crystal & symmetry & theory & result \\
\hline
MgNiO$_3$ & Pnma & r²SCAN+U & electron effective mass along the b axis 0.85 m₀; effective electron mass in the c direction 1.1 m₀; effective mass of electrons along the crystallographic a axis 1.2 m₀ \\
Li$_6$H$_5$F & C2/m & r²SCAN & effective electron mass m*$_e$ (∥ [10$\bar{1}$]) 0.29 m₀; effective electron mass m*$_e$ (∥ [101]) 0.82 m₀; electron effective mass along the b axis 1.2 m₀ \\
Cs$_2$PdAs$_2$ & Cmcm & r²SCAN+rVV10 & effective mass of electrons along the crystallographic a axis 0.54 m₀; effective electron mass in the c direction 0.96 m₀; electron effective mass along the b axis 1.4 m₀ \\
NaLi$_2$AsF$_6$ & R3 & r²SCAN & in-plane electron effective mass m*$_{ab}$ 1.6 m₀; effective electron mass in the c direction 1.7 m₀ \\
Ta$_2$MoO$_6$ & P$\bar{3}$1m & r²SCAN+U & in-plane electron effective mass m*$_{ab}$ 1.3 m₀; effective electron mass in the c direction 1.7 m₀ \\
Rb$_3$SbSe$_4$ & Pnma & r²SCAN+rVV10 & electron effective mass along the b axis 0.37 m₀; effective mass of electrons along the crystallographic a axis 0.72 m₀; effective electron mass in the c direction 0.82 m₀ \\
LiPtF$_5$ & C2/c & r²SCAN & effective electron mass in the c direction 0.60 m₀; electron effective mass m* parallel to the reciprocal axis a* 17 m₀; electron effective mass along the b axis 31 m₀ \\
C$_3$H$_{12}$Li$_2$N$_6$O$_7$S & C2/c & r²SCAN+rVV10 & m$_e$* (19° from [10$\bar{1}$]) 1.4 m₀; electron effective mass along the b axis 1.5 m₀; m$_e$* (25° from [101]) 4.7 m₀ \\
Zn$_2$BeCl$_6$ & C2/c & r²SCAN+rVV10 & m$_e$* (18° from [101]) 0.50 m₀; electron mass transverse to that direction 0.53 m₀ \\
Ba$_4$LaRu$_3$O$_{12}$ & Cm & r²SCAN & electron effective mass along the b axis 4.0 m₀; m$_e$* at 5° from the ab-plane normal 36 m₀ \\
LaAgCu$_2$F$_8$ & I$\bar{4}$ & r²SCAN & in-plane electron effective mass m*$_{ab}$ 5.7 m₀ \\
BiRuF$_6$ & R$\bar{3}$ & r²SCAN & in-plane electron effective mass m*$_{ab}$ 38 m₀ \\
C$_{12}$H$_{12}$BIN$_8$Pb & P$\bar{1}$ & r²SCAN+rVV10 & m$_e$* (17° from [011]) 1.9 m₀; m$_e$* (16° from [01$\bar{1}$]) 5.5 m₀; electron effective mass at 12° from the normal to the bc plane 37 m₀ \\
KPb$_2$LaCl$_8$ & Pmmm & r²SCAN+rVV10 & effective electron mass in the c direction 0.40 m₀; effective mass of electrons along the crystallographic a axis 0.43 m₀; electron effective mass along the b axis 1.0 m₀ \\
celestite (SrSO$_4$) & - & r²SCAN & electron effective mass along the b axis 0.48 m₀; effective mass of electrons along the crystallographic a axis 0.50 m₀; effective electron mass in the c direction 0.51 m₀ \\
Na$_2$Se$_2$ & P6$_3$/mmc & r²SCAN+rVV10 & in-plane electron effective mass m*$_{ab}$ 0.43 m₀; effective electron mass in the c direction 0.29 m₀ \\
CuMnF$_6$ & R$\bar{3}$ & r²SCAN+U & in-plane electron effective mass m*$_{ab}$ 4.8 m₀; effective electron mass in the c direction 3.5 m₀ \\
Cl4 Cs2 I2 Ti1 & I4/mmm & r²SCAN+rVV10 & in-plane electron effective mass m*$_{ab}$ 4.2 m₀; effective electron mass in the c direction 2.3 m₀ \\
Na7O2BrCl2 & I4/mmm & r²SCAN & in-plane electron effective mass m*$_{ab}$ 0.39 m₀; effective electron mass in the c direction 0.40 m₀ \\
Na$_2$HgCl$_4$ & Cmmm & r²SCAN+rVV10 & effective electron mass in the c direction 0.49 m₀; electron effective mass along the b axis 0.57 m₀; effective mass of electrons along the crystallographic a axis 0.58 m₀ \\
Be$_2$TeSe & I$\bar{4}$2d & r²SCAN & in-plane electron effective mass m*$_{ab}$ 0.37 m₀; effective electron mass in the c direction 0.37 m₀ \\
K2Ac2NpS6 & C2/m & r²SCAN+rVV10 & electron effective mass along the b axis 4.9 m₀; electron m* at 2° relative to the a axis 7.6 m₀ \\
W$_3$MoSe$_4$S$_4$ & P$\bar{6}$m2 & r²SCAN+rVV10 & in-plane electron effective mass m*$_{ab}$ 0.43 m₀ \\
K$_2$NiIO$_6$ & C2/m & r²SCAN & electron effective mass along the b axis 2.8 m₀; effective electron mass in the c direction 8.3 m₀ \\
C$_6$H$_6$N$_2$O$_3$ & P$\bar{1}$ & r²SCAN+rVV10 & m$_e$* at 9° from the ab-plane normal 2.3 m₀; m$_e$* (9° from [110]) 5.2 m₀; effective electron mass m*$_e$ (∥ [1$\bar{1}$0]) 22 m₀ \\
KFe2S3 & Cmcm & r²SCAN & effective electron mass in the c direction 11 m₀; effective mass of electrons along the crystallographic a axis 18 m₀; electron effective mass along the b axis 24 m₀ \\
BaMgHF$_3$ & Cmcm & r²SCAN & effective electron mass in the c direction 0.45 m₀; electron effective mass along the b axis 2.6 m₀; effective mass of electrons along the crystallographic a axis 4.6 m₀ \\
RbCdInP$_2$ & C2/m & r²SCAN+rVV10 & electron effective mass along the b axis 0.12 m₀; electron effective mass at 9° from the normal to the bc plane 0.19 m₀; effective mass m$_n$* for electrons 9° away from the c axis 0.28 m₀ \\
Na$_5$GeP$_3$ & P2$_1$/c & r²SCAN & electron effective mass along the b axis 0.67 m₀; electron effective mass perpendicular to the ab plane 0.80 m₀; effective mass of electrons along the crystallographic a axis 6.1 m₀ \\
CsNaHgS2 & Cmme & r²SCAN+rVV10 & electron effective mass along the b axis 0.37 m₀; effective electron mass in the c direction 0.59 m₀; effective mass of electrons along the crystallographic a axis 0.69 m₀ \\
SnTcF6 & R-3 & r²SCAN & in-plane electron effective mass m*$_{ab}$ 24 m₀ \\
C10H19Cl2N5O2 & P21 & r²SCAN+rVV10 & electron effective mass along the b axis 5.2 m₀ \\